{"formula": "HgCd3Se4", "sg": "P-43m", "xc": "DD-r²SCANH with spin-orbit coupling", "excess of the least direct gap over the band gap by DD-r2SCANH [eV]": 0.00}
{"formula": "defect chalcopyrite CdGa2Te4", "sg": "I-4", "xc": "DD-r²SCANH with spin-orbit coupling", "excess of the least direct gap over the band gap by DD-r2SCANH [eV]": 0.04}